Compound	Symmetry	Method	Result
Fe5LiO4F8	No. 65	r2SCAN+U	average volume per atom 10.8 Å3/atom
GaLiSiSe4	No. 82	HSEsol	heat of formation -0.81 eV/atom